{"compound": "ReOsSi2P", "space_group": "Pbcn", "system": "(021) surface", "method": "DFT (r2SCAN)", "surface energy [J/m²]": 2.05}
{"compound": "Ca7Mg16GeF48", "space_group": "C2, #5", "method": "r2SCAN0", "net moment [μB per atom]": 0.00}
{"compound": "Cs2MgCl4", "space_group": "I4/mmm", "method": "hybrid DFT (HSE06)", "calculated least direct gap [eV]": 6.53}
{"compound": "Sr3P2H4", "space_group": "R-3m, #166", "method": "r2SCAN+rVV10", "volume [Å³ per atom]": 19.7}
{"compound": "ZnBeS2", "space_group": "I-42d, #122", "method": "DFT (r2SCAN)", "shear modulus [GPa]": 50, "Young's modulus [GPa]": 126}
{"compound": "Cs2Cu2SnS4", "space_group": "Fddd, #70", "method": "DFT (r2SCAN)", "shear modulus [GPa]": 8, "Young's modulus [GPa]": 20}
{"compound": "FeCoSb", "space_group": "F-43m, #216", "system": "compare: mixture", "method": "DFT-PBEsol", "volume in PBEsol [Å³ per atom]": 15.61, "formation energy in PBEsol [eV per atom]": 0.001, "largest moment on an atom in PBEsol [μB]": 2.84}
{"compound": "SnGe9", "space_group": "I-4m2, #119", "method": "r2SCAN+rVV10", "shear modulus [GPa]": 50, "Young's modulus [GPa]": 120}
{"compound": "Sc17Mo3TcO36", "space_group": "P1, #1", "method": "DFT (r2SCAN)", "remark": "the magnetic order is undecided", "largest atomic moment [μB]": 1.64, "magnetisation [T]": 0.04, "lead of parallel spins over the best other order [meV per magnetic atom]": 0.0}
{"compound": "lithium gallium sulfide", "space_group": "P-4m2, #115", "method": "r2SCAN+rVV10", "shear modulus [GPa]": 24, "Young's modulus [GPa]": 64}
{"compound": "La15RuO16Se4S8", "space_group": "Pmm2, #25", "method": "hybrid DFT (HSE06)", "calculated band gap [eV]": 2.26}
{"compound": "Ca3C16Cl2", "space_group": "R-3m, #166", "method": "r2SCAN+rVV10", "bulk modulus [GPa]": 128}